Computed values

crystal, case, functional, remark, activation energy with respect to the adsorbed reactant [eV], transition-state energy relative to the separated reactants [eV], "energy barrier of the reverse surface reaction, from adsorbed products [eV]", "overall reaction barrier, maximum energy rise from any state to a subsequent state, including product desorption [eV]"
α-cristobalite SiO2(101) with 4.9 single silanols per nm², "reaction O-Fe(iPr-amd)* + NH3 → O-Fe(NH2)* + HiPr-amd (co-reactant's ligand exchange; following O-H* + Fe(iPr-amd)2 → O-Fe(iPr-amd)* + HiPr-amd; the grafted Fe is bonded to one O and one OH of the surface; iPr-amd = N,N'-diisopropylacetamidinato), 1.63 nm² cell", rev-vdW-DF2//r²SCAN+rVV10, r2SCAN+rVV10 missed its lab check on barriers, 0.75, -0.08, 0.25, 1.78